First-principles data

Mg2GaPN4 (Pmn21, No. 31)
functional: PBEsol
incompressibility: 164 GPa

Hf2B3C (Imm2, No. 44)
functional: MACE-MPA-0 (machine-learned potential)
incompressibility: 239 GPa

Sr8N4O (F-43m, No. 216)
functional: MACE-MPA-0+D3(BJ) (machine-learned potential)
incompressibility: 46 GPa

Ga7P2As3Sb2 (R3m, No. 160)
functional: SevenNet-0 (machine-learned potential)
incompressibility: 53 GPa

PdAuCuSn2 (P3m1, No. 156)
functional: MACE-MPA-0 (machine-learned potential)
incompressibility: 90 GPa

ZrPbO4 (I41/a)
functional: PBEsol
incompressibility: 171 GPa

Ag2InGaTe4 (I-42m, No. 121)
functional: PBEsol
incompressibility: 47 GPa

MgTaNi2 (P4/mmm, No. 123)
functional: PBEsol
incompressibility: 116 GPa

W6Mo3Cr3C2N10 (Cm, No. 8)
functional: PET-OMat-S (machine-learned potential)
incompressibility: 347 GPa

SrCa2Al (P4mm)
functional: PBEsol
incompressibility: 23 GPa

ScTiIrNi (F-43m, No. 216)
functional: PBEsol
incompressibility: 176 GPa

CuNi5Se8 (F-43m, No. 216)
functional: HSE06
incompressibility: 98 GPa

Rh7Pt5 (C2/m)
functional: PBEsol
incompressibility: 293 GPa

Nb2IrSi2 (P4/mbm, No. 127)
functional: PET-OMat-S (machine-learned potential)
incompressibility: 198 GPa

MgCd2Te2Se (P1, No. 1)
functional: PET-OMat-S (machine-learned potential)
incompressibility: 37 GPa

Ta5Ru6Pt (Immm, No. 71)
functional: MACE-MPA-0 (machine-learned potential)
incompressibility: 271 GPa

IrPtSi (F-43m, No. 216)
functional: PBEsol
incompressibility: 259 GPa

K2NaNbSe4 (I-42m, No. 121)
functional: PET-MAD-S 1.6 (machine-learned potential)
incompressibility: 18 GPa

RuPtNi2 (P4/mmm, No. 123)
functional: PBEsol
incompressibility: 275 GPa

Ti3Pt2NiGe3 (Imm2, No. 44)
functional: MACE-MPA-0 (machine-learned potential)
incompressibility: 153 GPa

Y2CoIr2Rh (C2/m)
functional: HSE06
incompressibility: 185 GPa

Zr2NbSb (P4/mmm, No. 123)
functional: r2SCAN
incompressibility: 125 GPa

Hg8N4ICl3 (P-3m1)
functional: PBEsol
incompressibility: 59 GPa

La4Zn4AlIn3 (Pm, No. 6)
functional: PBEsol
incompressibility: 58 GPa